DFT results

r2SCAN+rVV10 gives Cs2NbI4Br2 [I4/mmm] a dNN(Nb–Br) of 2.53 Å, a dNN(Nb–I) of 2.84 Å and a dNN(Cs–I) of 3.93 Å.

r2SCAN+rVV10 predicts that the strontium silver antimonide SrAgSb2 [P4/nmm] has a dNN(Ag–Sb) of 2.81 Å, a closest Sb–Sb contact distance of 3.15 Å and a dNN(Sr–Sb) of 3.35 Å.